First-principles data

DFT-HSE06 predicts that PdAsN (space group P213) has a theoretical VBM–CBM gap of 0.4 eV. MACE-MPA-0 (machine-learned potential) predicts that VNbO₄ (space group P2/c, no. 13) has a polycrystalline shear modulus in the Voigt-Reuss-Hill approximation of 59.89 GPa, a Hill-averaged Young's modulus of 161.4 GPa, a Hill-averaged Poisson ratio of 0.347, an isotropic aggregate VP of 7.161 km/s, a polycrystalline shear wave velocity of 3.463 km/s and an elastic Debye temperature θD of 513.1 K. DFT-r2SCAN gives the (100) surface of YNi2Sb2 (space group P4/nmm) (8.7 Å film) a mean nearest-neighbor separation of 2.557 angstrom, a height difference between the highest and lowest nuclei in the film of 7.341 angstrom and a minimum interatomic distance of 2.421 angstrom. HISS predicts that neutral O in an interstitial position in Sc₃SiC (space group Pm3̄m, no. 221) (40-atom cell) (remark: doubtful: the cells may differ in a second way, such as a distortion that only some of them made, so their differences needn't come from the stated change) has a density of states within about 0.4 eV of the Fermi energy of 0.391 states/eV per atom. DFT-r2SCAN predicts that IrGe₂ (space group Fm3̄m, no. 225) has a lattice parameter a of 5.919 angstrom. DFT-r2SCAN gives a TaAu₅(110) slab (space group P4/mmm, no. 123) (4.1 Å film) a density of states within about 0.2 eV of the Fermi energy of 0.513 states/eV per atom. DFT-PBEsol gives Ni₃AuC (space group Pm3̄m, no. 221) a density of states within about 0.4 eV of the Fermi energy of 0.892 states/eV per atom, a spin polarization ratio near the Fermi energy of -4.09 % and a largest atomic spin magnetic moment of 0.076 μB. DFT-PBEsol gives La4GeSb (space group P21/m) (remark: doubtful: it relaxed to a cell whose proportions differ from the given one's by over 8%) a density of states within about 0.4 eV of the Fermi energy of 1.178 states/eV per atom. DFT-HSE06 predicts that ordered GeSe₀.₅Te₀.₅ (space group Cm, no. 8) has a theoretical direct gap Eg,dir of 0.936 eV. rMS-RPBEl gives TlInCdGeSe₄ (space group I222, no. 23) a ΔEf of -0.3 eV/atom. DFT-PBEsol gives a neutral missing Ba atom in Ba₆ZrS₈ (space group Fm3̄m, no. 225) (30-atom cell, from the pure elements) a defect formation energy of 7.1 eV. r2SCAN+D3(BJ)-ATM predicts that a neutral missing La atom in La₆Ga₂NO (space group Fm3̄m, no. 225) (30-atom cell, from the pure elements) (remark: doubtful: it includes the strain energy of another functional's geometry) has a defect formation energy of 1.6 eV. DFT-r2SCAN gives a neutral missing Ni atom in PdNiZn₅ (space group P4/mmm, no. 123) (28-atom cell) an average nearest-neighbor outward relaxation at the defect site of -0.059 angstrom and a maximum change in position of a host atom of 0.063 angstrom. DFT-PBEsol predicts that bismuth antimonate (space group I4₁/a, no. 88) has an orientationally averaged effective hole mass (harmonic average) of 1.477 m_0 and a largest normal-mode wavenumber at the simulation cell's Brillouin-zone center of 679.2 cm^-1. vdW-DF3-opt2 predicts that an ordered RhIn₀.₂Al₀.₈(101) slab (space group P4/mmm, no. 123) (8.7 Å film) has a density of states within about 0.2 eV of the Fermi energy of 0.410 states/eV per atom. vdW-DF3-opt1 gives a Ti₄Ru₅Sn(110) slab (space group P4/mmm, no. 123) (8.7 Å film) a work function of 4.7 eV.